Calculated properties

PBEsol gives BaSrInAsO6 in F-43m a calculated E_gap of 0.33 eV.
HSE06 gives Ti3NbSi2Ge2 in Pm a calculated E_gap of 0.00 eV.
DSH gives AgCaSeI in R-3m a calculated E_gap of 3.38 eV.
GW (G₀W₀@HSE06) gives wurtzite gallium nitride a calculated E_gap of 3.61 eV. Measurements on it find a band gap of 3.4 eV (2H).